When La3NiAu3 [Imm2] is calculated with r2SCAN+rVV10, the net magnetization is 0.00 Bohr magnetons per atom. When hexagonal BHoPt4 [P6/mmm] is calculated with DFT-r2SCAN (remark: 4f moments left out), the net magnetization is 0.00 Bohr magnetons per atom. We ran r2SCAN+rVV10 on orthorhombic OSc4 [Cmce] (remark: the magnetic order is undecided) and found that its net magnetization is 0.50 Bohr magnetons per atom. We ran r2SCAN+rVV10 on La4GeSbTe2 [P2/m] and found that its net magnetization is 0.00 Bohr magnetons per atom. When C14 Fe2Nb is calculated with DFT-r2SCAN, the net magnetization is 1.48 Bohr magnetons per atom. When InSb4Te7 [P-3m1] is calculated with r2SCAN+rVV10, the net magnetization is 0.00 Bohr magnetons per atom. We ran r2SCAN+rVV10 on MgP4 [P21/c] and found that its net magnetization is 0.00 Bohr magnetons per atom. When AlSiTe [R-3m] is calculated with DFT-HSE06, the net magnetization is 0.00 Bohr magnetons per atom. We ran DFT-r2SCAN on rhombohedral In2Ir3Zr2 [R3m] and found that its net magnetization is 0.00 Bohr magnetons per atom. When Ag6MoCl12 [R-3] is calculated with DFT-r2SCAN (remark: the magnetic order is undecided), the net magnetization is 0.00 Bohr magnetons per atom. We ran DFT-r2SCAN on orthorhombic Ruddlesden–Popper La4Ni3O10 [Cmce] (remark: the magnetic order is undecided) and found that its net magnetization is 0.24 Bohr magnetons per atom. We ran r2SCAN+rVV10 on cubic ordered CdTe0.75Se0.25 [P-43m] and found that its net magnetization is 0.00 Bohr magnetons per atom. We ran DFT-r2SCAN on LiY4Ni3 [I4/mmm] and found that its net magnetization is 0.00 Bohr magnetons per atom. When HT-CoLiO2 is calculated with r2SCAN+U, the net magnetization is 0.00 Bohr magnetons per atom. We ran r2SCAN+rVV10 on inverse spinel Zn2SnO4 [Imma] and found that its net magnetization is 0.00 Bohr magnetons per atom. When YPtBi [F-43m] is calculated with r2SCAN+rVV10, the net magnetization is 0.00 Bohr magnetons per atom. When Sr5Nb2O10 [Cmc21] is calculated with r2SCANh, the net magnetization is 0.00 Bohr magnetons per atom. We ran r2SCAN+rVV10 on Cs2WSe4 [Pnma] and found that its net magnetization is 0.00 Bohr magnetons per atom. We ran DFT-r2SCAN on triclinic In4La4O11 [P1] and found that its net magnetization is 0.00 Bohr magnetons per atom. When tetragonal GeO5Sr3 [I4/mcm] is calculated with r2SCAN0, the net magnetization is 0.00 Bohr magnetons per atom. We ran r2SCAN+rVV10 on tetragonal LiSeTl [P4/nmm] and found that its net magnetization is 0.00 Bohr magnetons per atom. We ran DFT-r2SCAN on cubic NTlZr3 [Pm-3m] and found that its net magnetization is 0.00 Bohr magnetons per atom. When Ni3Sb [Pmmn] is calculated with DFT-r2SCAN, the net magnetization is 0.00 Bohr magnetons per atom. We ran r2SCAN+rVV10 on orthorhombic Au9Sr2Zn3 [C222] and found that its net magnetization is 0.00 Bohr magnetons per atom.